Computed values

Compound, Case, Functional, Remark, Result
clean (111)B surface of InAs with 2×2 reconstruction, "reaction H2S(g) → SH* + H* (dissociative adsorption) at two atoms of one trimer (bare As and bare As), 1.92 nm² slab cell", rev-vdW-DF2//r2SCAN+rVV10, r2SCAN+rVV10 missed its lab check on barriers; other bonds change too, reverse barrier 0.19 eV
ferroelectric Pca2_1 Hf0.5Zr0.5O2(111) film sandwiched between Ru(0001) electrodes under short-circuit conditions, "6 cation planes thick, ordered alloy, hcp Ru strained to fit the film, abrupt single-domain model, polarization counted from cubic fluorite, with Y in place of all the outermost cations and 1/2 O removed for each outermost cation at its top interface, polarized away from the top interface", r2SCAN+rVV10, not checked against measurements, out-of-plane polarization in the film's middle as a share of the bulk's 84 %